DFT (PBEsol) run on Co2 Ga4 Ir1 Pd1 (space group #5) finished: magnetization M = 0.15 μB per atom
r2SCAN+rVV10 run on Co2Pb3 (space group P-3m1) finished: magnetization M = 0.53 μB per atom
MS-B86bl run on F8 I1 O2 Sb1 (space group #14), under an applied pressure of 2 GPa finished: computed smallest valence-to-conduction band gap at the same k-point = 3.115 eV
DFT (r2SCAN) run on Al1 B4 Ti1 (space group #191), -1.5% equibiaxial strain in (11-20) finished: mean density of states in a window of roughly ±0.4 eV centred on E_F = 0.183 states/eV per atom, strain energy per atom = 7.301 meV per atom, half-trace of the in-plane stress tensor (compression negative) = -9.258 GPa